Computed values

r2SCAN+rVV10 with HSE06 band edges run on 2H-tungsten disulfide, Zn_i, at the defect's most favorable μ limit (remark: further charges may be stable) finished: formation energy ΔEf with the Fermi level at the center of the bandgap = 2.56 eV
r2SCAN run on LaScGa2Al2 (P-3m1), (10-11)-oriented surface, outermost layer Sc, subsurface Ga finished: vacuum work function = 3.15 eV
r2SCAN with HSE06 band edges run on K2NiF4-type dicalcium silicate, Si_i, at the defect's most favorable μ limit finished: formation energy ΔEf with the Fermi level at the center of the bandgap = 6.34 eV
r2SCAN with HSE06 band edges run on calcium ferrite-type MgAl2O4 (Pnma), interstitial Mg, in the growth that favours it most (remark: further charges may be stable) finished: formation energy ΔEf with the Fermi level at the center of the bandgap = 4.41 eV